Calculated properties

crystal  space group  theory  V/N [Å³ per atom]
orthorhombic Sn$_{3}$SeTe$_{2}$  Immm  r²SCAN  30.6